According to PET-MAD-S 1.6+D3(BJ) (machine-learned potential), a Te substitutional on As (site 6 of 6) in Ga₄PAs₃ (space group Cm) (1 in 12) has an energy of substitution of 0.4 eV.

According to r2SCAN+SOC, a Sr substitutional on Ba in Ga₂PtBa (space group R3̄m) (1 in 8) (remark: doubtful: it includes the strain energy of another functional's geometry) has an energy of substitution of 0.1 eV.